Computed values

compound  case  method  remark  result
amorphous SiO2 with 4.1 OH/nm²  reaction O-H* + MoCl5 → O-MoCl4* + HCl at a full inhibitor layer of pivalic acid (bound by tBuCOOH + OH* → C5H9O2* + H2O; 2.8 per nm²), less one molecule per cell,, 1.45 nm² surface unit cell, gas-phase pressure of 10 Pa  transition-state theory on rev-vdW-DF2//r2SCAN+rVV10  not checked against measurements; one patch of a glass that a learned potential made; the slab has a lower form; with estimated vibrations  log10 of the net rate per site in s⁻¹, ignoring competing reactions (250 °C) -2.0; log10 of the net rate per site in s⁻¹, ignoring competing reactions (400 °C) -1.7; log10 of the net rate per site in s⁻¹, ignoring competing reactions (550 °C) -1.4
amorphous HfO2 with 6.7 OH/nm²  reaction O-H* + Hf(MeCp)2Me(OMe) → O-Hf(MeCp)2(OMe)* + CH4 (Hf(MeCp)2Me(OMe) = methoxo(methyl)bis(methylcyclopentadienyl)hafnium) at a full inhibitor layer of bis(dimethylamino)dimethylsilane (bound by SiMe2(NMe2)2 + H* → SiC4H12N* + C2H7N; 1.7 per nm²), less one molecule per cell,, 1.19 nm² surface unit cell, gas-phase pressure of 10 Pa  transition-state theory on r2SCAN+rVV10  not checked against measurements; a spectator ligand has slipped on or left its metal; one patch of a glass that a learned potential made; with estimated vibrations  log10 of the net rate per site in s⁻¹, ignoring competing reactions (150 °C) -8.7; log10 of the net rate per site in s⁻¹, ignoring competing reactions (250 °C) -7.4; log10 of the net rate per site in s⁻¹, ignoring competing reactions (350 °C) -7.0
bare W(110)  reaction SiH2I2 → SiH2I* + I* at a full inhibitor layer of aniline (bound by aniline → C6H6N* + ½ H2; 2.0 per nm²), 1.48 nm² cell, gas at 10 Pa  transition-state theory on optB88-vdW//r2SCAN+rVV10  not checked against measurements; an upper limit; with estimated vibrations  log10 of the net rate per site in s⁻¹, ignoring competing reactions (250 °C) 4.1; log10 of the net rate per site in s⁻¹, ignoring competing reactions (400 °C) 4.1; log10 of the net rate per site in s⁻¹, ignoring competing reactions (550 °C) 3.9
amorphous Al2O3 with 7.2 OH/nm²  reaction O-[C3H9Si]* + Ru(EtCp)2 → O-Ru(EtCp)* + [C3H9Si]EtCp (Ru(EtCp)2 = bis(ethylcyclopentadienyl)ruthenium) at a full inhibitor layer of (dimethylamino)trimethylsilane (bound by SiMe3(NMe2) + H* → SiC3H9* + C2H7N; 2.7 per nm²), less one molecule per cell,, 1.11 nm² surface unit cell, gas-phase pressure of 10 Pa  transition-state theory on rev-vdW-DF2//r2SCAN+rVV10  not checked against measurements; one patch of a glass that a learned potential made; the slab has a lower form; with estimated vibrations  log10 of the net rate per site in s⁻¹, ignoring competing reactions (150 °C) -36.0; log10 of the net rate per site in s⁻¹, ignoring competing reactions (250 °C) -29.3; log10 of the net rate per site in s⁻¹, ignoring competing reactions (350 °C) -24.9
clean ruthenium (0001) surface  reaction [C2H5O]* + Hf(NMe2)4 → NMe2* + [C2H5O]Hf(NMe2)3 (Hf(NMe2)4 = tetrakis(dimethylamido)hafnium) at a full inhibitor layer of ethanol (bound by EtOH → C2H5O* + ½ H2; 5.7 per nm²), less one molecule per cell,, 1.57 nm² surface unit cell, gas-phase pressure of 10 Pa  transition-state theory on optB88-vdW//r2SCAN+rVV10  not checked against measurements; from a constrained structure, not a true saddle; the separated products may be too high; the top may be a constrained point on the way into the layer; with estimated vibrations  log10 of the net rate per site in s⁻¹, ignoring competing reactions (150 °C) -12.1; log10 of the net rate per site in s⁻¹, ignoring competing reactions (250 °C) -11.1; log10 of the net rate per site in s⁻¹, ignoring competing reactions (350 °C) -10.3
a-Si3N4 slab terminated by NH2 (4.3 nm⁻²) and NH (4.3 nm⁻²)  reaction [C2H2N3]* + Ru(EtCp)2 → EtCp* + [C2H2N3]Ru(EtCp) (Ru(EtCp)2 = bis(ethylcyclopentadienyl)ruthenium) at a full inhibitor layer of 1,2,4-triazole (bound by triazole + NH2* → C2H2N3* + NH3; 3.4 per nm²), less one molecule per cell,, 1.16 nm² surface unit cell, gas-phase pressure of 10 Pa  transition-state theory on optB88-vdW//r2SCAN+rVV10  not checked against measurements; from a constrained structure, not a true saddle; its edge-sharing tetrahedra may be unusually reactive; one patch of a glass that a learned potential made; the final products' energy is unknown; the slab has a lower form; with estimated vibrations  log10 of the net rate per site in s⁻¹, ignoring competing reactions (150 °C) -50.7; log10 of the net rate per site in s⁻¹, ignoring competing reactions (250 °C) -40.5; log10 of the net rate per site in s⁻¹, ignoring competing reactions (350 °C) -34.2